Simulation summary

- Ta3AlC2 MAX phase, dilute Hf impurity: r2SCAN meta-GGA enthalpy of solution of Hf -1.71 eV, heat of solution of hafnium at its solubility limit -0.01 eV, relaxation volume of the Hf solute 2.1 Å3